Calculations on K2MgH3F (Immm) with r2SCAN+D4 yield a conduction-band effective mass of 0.54 mₑ.

With PBEsol, we obtain for In2Ga2AlAs5 (I-4m2) (remark: doubtful: the gap is so narrow that the bands may be inverted) a conduction-band effective mass of 0.02 mₑ.

Calculations on CuSc3As2Te2 (P-4m2, No. 115) with r2SCAN yield a conduction-band effective mass of 1.70 mₑ.

Calculations on Cu2TlBSe4 (I-4, No. 82) with TASK (remark: doubtful) yield a conduction-band effective mass of 0.22 mₑ.